First-principles data

| Formula | Space group | Case | Method | Result |
|---|---|---|---|---|
| VNi₃Se₄ | P-43m, #215 | - | OFR2 | electronic DOS in a window of about ±0.4 eV centered on the Fermi energy 0.880 states/eV per atom |
| rock-salt HfC | Fm-3m | Zn substituting for Hf, 1 in 16 | r2SCAN | electronic DOS in a window of about ±0.4 eV centered on the Fermi energy 0.214 states/eV per atom |
| Co₅Pd₄Ni | P3m1, #156 | - | PBEsol | electronic DOS in a window of about ±0.4 eV centered on the Fermi energy 1.052 states/eV per atom; spin polarization near the Fermi level -64.46 %; maximum local spin moment 1.982 Bohr magnetons |
| LaIrAl6 | P4/mmm | Zr substituting for La, 1 in 4 | optB88-vdW | electronic DOS in a window of about ±0.4 eV centered on the Fermi energy 0.338 states/eV per atom |
| Hf₃Cu₂Zn₃ | P-62m, #189 | Cd substitutional on Cu (CdCu), 1 of 6 replaced | HSE06 | electronic DOS in a window of about ±0.4 eV centered on the Fermi energy 0.536 states/eV per atom |
| Co3Sn7 | Im-3m | neutral Sn vacancy (7-fold site), 40-atom cell | PBEsol | electronic DOS in a window of about ±0.4 eV centered on the Fermi energy 0.457 states/eV per atom |
| Ti6Al7 | R-3m | Ge substituting for Al (6-fold site), 1 in 28 | r2SCAN | electronic DOS in a window of about ±0.4 eV centered on the Fermi energy 0.575 states/eV per atom |
| Ca2Au3Sn2 | C2/m | neutral Sn-on-Au antisite (11-fold site), 42-atom cell | HSE06 | electronic DOS in a window of about ±0.4 eV centered on the Fermi energy 0.244 states/eV per atom |
| Y₃AsTe₂ | P-3m1, #164 | Sc substitutional on Y (ScY) (next to 3 As and 3 Te), 1 of 12 replaced | r2SCAN | electronic DOS in a window of about ±0.4 eV centered on the Fermi energy 0.491 states/eV per atom |
| Mn₂Fe₂Ni₃ | I4mm, #107 | Pt substitutional on Ni (PtNi) (next to 4 Fe, 4 Mn and 4 Ni), 16.7% Pt substitution | TASK | electronic DOS in a window of about ±0.4 eV centered on the Fermi energy 0.756 states/eV per atom; spin polarization near the Fermi level -51.43 %; net μ_spin per cell 28.77 Bohr magnetons; maximum local spin moment 3.477 Bohr magnetons |
| CaMg14Hf | P4/mmm | neutral Mg vacancy (site 5 of 5), 32-atom cell | HSE06 | electronic DOS in a window of about ±0.4 eV centered on the Fermi energy 0.476 states/eV per atom |
| Pd4Cu | I4/mmm | Ag substituting for Cu, 1 in 5 | HSE06 | electronic DOS in a window of about ±0.4 eV centered on the Fermi energy 0.849 states/eV per atom |